amorphous InGaZnO4 (cooled at 3 K/ps), O atom (bonded to 2 In and 1 Ga; to 2 In, 1 Ga and 1 Zn without the defect; 3.36 Å from the defect) at an O vacancy (charge 0; the missing O was bonded to 1 In, 1 Ga and 1 Zn; nearest metals In at 1.7 Å, Zn at 2.0 Å, Ga at 2.1 Å, Zn at 2.8 Å and Ga at 3.1 Å) by LAK on r2SCAN geometries (remark: such values missed their lab check; a learned potential made the glass; it may ionize in a larger cell) => NQCC C_Q for ¹⁷O 3.94 MHz